First-principles data

HISS gives a substitutional lutetium impurity at the hafnium site adjacent to the oxygen vacancy in m-hafnium oxide (O site, CN = 3 (Hf), d_avg = 2.08 Å, M = 0 μB (q = -1), 1 μB (q = -2)) (remark: the pair isn't bound at some charges; such barriers missed their lab check, and real ones can be far lower) a classical electron trapping barrier from configuration-coordinate potential energy curves, defect charge -1 before capture of 0.11 eV.
HSE06 gives antisite carbon on the silicon sublattice adjacent to the silicon vacancy in 4H-silicon carbide (hk configuration on Si sites, total magnetic moment 2 μ_B for q = -2 and 1 μ_B for q = -3) (remark: the spin is unsure; from an extrapolated curve; such barriers missed their lab check, and real ones can be far lower) a classical electron trapping barrier from configuration-coordinate potential energy curves, defect charge -2 before capture of 0.00 eV.
r2SCAN predicts that interstitial N next to interstitial O in diamond cubic Si (space group Fd-3m) (net spin 0 μB at charge +1 and 1 μB at charge 0) (remark: one charge is never the lowest (negative U); one vibration describes it poorly; such barriers missed their lab check, and real ones can be far lower) has a ΔEb for hole capture, q = 0 (classical, from potential energy curves along the configuration coordinate) of 0.01 eV.
DD-r2SCAN predicts that a substitutional zirconium impurity at the gallium site adjacent to the gallium vacancy in monoclinic gallium oxide (first Ga site 4-coordinate by O, mean 1.84 Å, second Ga site 4-coordinate by O, mean 1.84 Å, spin-only moments 1 μB (charge -1) and 0 μB (charge -2), charge -1 in a higher-lying local minimum) (remark: it has rearranged away from the named sites; one charge is never the lowest (negative U); such barriers missed their lab check, and real ones can be far lower) has a classical electron trapping barrier from configuration-coordinate potential energy curves, defect charge -1 before capture of 0.55 eV and an electron capture barrier from Marcus theory (initial charge state -1) of 0.60 eV.